First-principles data

formula	case	method	remark	isotropic part of the nitrogen-14 hyperfine tensor [MHz]	axial part b of the ¹⁴N hyperfine interaction (A∥ = a_iso + 2b) [MHz]	¹⁴N quadrupole coupling constant e²qQ/h [MHz]	local spin population from Voronoi analysis [electrons]
wurtzite AlN	yttrium on the aluminum site complexed with germanium on the aluminum site, charge 0, spin 1/2, about C1 symmetry, nucleus: N with 3 Al at 1.87 to 1.92 Å and 1 Ge at 1.95 Å, 1.95 Å from the atom with the most spin	DD-PBE0 on HSE06 geometries	this charge is never the stable one	62.9	5.60	1.63	0.127